Calculated properties

Calculations on a shorted capacitor of polar (Pca21) Hf0.5Zr0.5O2 (001) on Ti-ended TiN(111) and under Pd(111) (8 cation planes thick, ordered alloy, rock-salt TiN and fcc Pd strained to fit the film, abrupt single-domain model, polarization counted from cubic fluorite) with PBEsol on r²SCAN+rVV10 geometries (remark: not checked against measurements; the top electrode is strained by up to 5.4%) yield an up-minus-down polarization difference in n-type SBH, averaged over both electrodes of 0.94 eV and an energy per unit area for upward polarization relative to downward of -2.04 J/m^2.
With RPBE on r²SCAN+rVV10 geometries, we obtain for a shorted capacitor of wurtzite AlN (0001) between Pt(111) electrodes (8 cation planes thick, fcc Pt strained to fit the film, abrupt single-domain model, with 1/3 N removed for each outermost cation at its top interface) (remark: not checked against measurements; an electrode reconstructed) an up-minus-down polarization difference in n-type SBH, averaged over both electrodes of -0.68 eV and an energy per unit area for upward polarization relative to downward of 0.91 J/m^2.
Calculations on a shorted capacitor of wurtzite Al0.67Sc0.33N (0001) between Pt(111) electrodes (8 cation planes thick, ordered alloy with zigzag chains of the rarer cation, fcc Pt strained to fit the film, abrupt single-domain model, with Ga in place of all the outermost cations at its top interface) with PBEsol on r²SCAN+rVV10 geometries (remark: not checked against measurements) yield an up-minus-down polarization difference in n-type SBH, averaged over both electrodes of 0.09 eV and an energy per unit area for upward polarization relative to downward of -0.54 J/m^2.
With LDA on r²SCAN+rVV10 geometries, we obtain for a metal-ferroelectric-metal stack of (111)-oriented Pca2_1 Hf₀.₅Zr₀.₅O₂ and Ir(111) electrodes at zero bias (6 cation planes thick, ordered alloy, fcc Ir strained to fit the film, abrupt single-domain model, polarization counted from cubic fluorite, with 1/2 O removed for each outermost cation at its top interface) (remark: not checked against measurements) an up-minus-down polarization difference in n-type SBH, averaged over both electrodes of -0.09 eV and an energy per unit area for upward polarization relative to downward of 0.06 J/m^2.
Calculations on a wurtzite Al₀.₆₇Sc₀.₃₃N(0001) film sandwiched between two W(110) electrodes under short-circuit boundary conditions (8 cation planes thick, ordered alloy with zigzag chains of the rarer cation, bcc W strained to fit the film, abrupt single-domain model, with 1/3 N removed for each outermost cation at its top interface) with LDA on r²SCAN+rVV10 geometries (remark: not checked against measurements) yield an up-minus-down polarization difference in n-type SBH, averaged over both electrodes of -0.15 eV and an energy per unit area for upward polarization relative to downward of 0.50 J/m^2.
With TASK on r²SCAN+rVV10 geometries, we obtain for a shorted capacitor of polar (Pca21) ZrO2 (001) on Ti-ended TiN(111) and under Mo(110) (8 cation planes thick, rock-salt TiN and bcc Mo strained to fit the film, abrupt single-domain model, polarization counted from cubic fluorite) (remark: not checked against measurements; a band edge is near the Fermi level in r2SCAN+rVV10, so carriers may spill into the film; electrons in the film probably pin an interface's barrier) an up-minus-down polarization difference in n-type SBH, averaged over both electrodes of 0.52 eV.
Calculations on a shorted capacitor of wurtzite Al0.67Sc0.33N (0001) between Mo(110) electrodes (8 cation planes thick, ordered alloy with zigzag chains of the rarer cation, bcc Mo strained to fit the film, abrupt single-domain model, with Ta in place of the metal of the electrode's first plane at its top interface) with RPBE on r²SCAN+rVV10 geometries (remark: not checked against measurements) yield an up-minus-down polarization difference in n-type SBH, averaged over both electrodes of 0.13 eV and an energy per unit area for upward polarization relative to downward of 0.19 J/m^2.